## YNb6Sn6 (space group P6/mmm, No. 191), r2SCAN structure
DFT (PBEsol) results
mean Fermi velocity: 4.66 ×10⁵ m/s

## Li2Pd3B (space group P4332, No. 212), r2SCAN structure
DFT (PBEsol) results
mean Fermi velocity: 3.38 ×10⁵ m/s

## TlSr2CaCu2O7 (space group P4/mmm), r2SCAN structure
LAK results
mean Fermi velocity: 4.99 ×10⁵ m/s

## C14 Laves phase Na2Ba (space group P63/mmc), r2SCAN structure
hybrid DFT (HSE06) results
remark: a lower, magnetic state may exist
mean Fermi velocity: 4.35 ×10⁵ m/s

## BaGaGe (space group P63/mmc, No. 194), r2SCAN structure
DFT (PBEsol) results
mean Fermi velocity: 4.70 ×10⁵ m/s

## cuprostibite (dicopper antimonide), r2SCAN structure
DFT (r2SCAN) results
mean Fermi velocity: 10.1 ×10⁵ m/s

## SrCu (space group P63/mmc, No. 194), r2SCAN structure
hybrid DFT (HSE06) results
remark: without dispersion, so weakly bound layers or chains may lie too far apart
mean Fermi velocity: 7.33 ×10⁵ m/s

## LuIrSn (space group P-62m, No. 189), r2SCAN structure
r2SCAN + SOC results
mean Fermi velocity: 4.48 ×10⁵ m/s

## gamma-MoNi3, r2SCAN structure, axes a < c < b
LAK results
mean Fermi velocity: 3.22 ×10⁵ m/s

## β-LiSn, r2SCAN structure
DFT (r2SCAN) results
mean Fermi velocity: 9.51 ×10⁵ m/s

## HfIrGe (space group Pnma, No. 62), r2SCAN structure, axes b < a < c
DFT (r2SCAN) results
mean Fermi velocity: 3.07 ×10⁵ m/s

## CuNbTe2 (space group P21/m, No. 11), r2SCAN structure, axes b < a < c
LAK results
mean Fermi velocity: 3.48 ×10⁵ m/s

## Heusler YPd2Pb (space group Fm-3m, No. 225), r2SCAN structure
LAK results
remark: the lattice has imaginary phonons at 295 K in one or more functionals
mean Fermi velocity: 6.65 ×10⁵ m/s

## KCu4Sb2 (space group R-3m, No. 166), r2SCAN structure
r2SCAN + SOC results
mean Fermi velocity: 8.21 ×10⁵ m/s

## MgNi3B2 (space group P6422, No. 181), r2SCAN structure
LAK results
mean Fermi velocity: 2.85 ×10⁵ m/s

## BaPd4B (space group Pnma, No. 62), r2SCAN structure, axes b < a < c
hybrid DFT (HSE06) results
mean Fermi velocity: 5.85 ×10⁵ m/s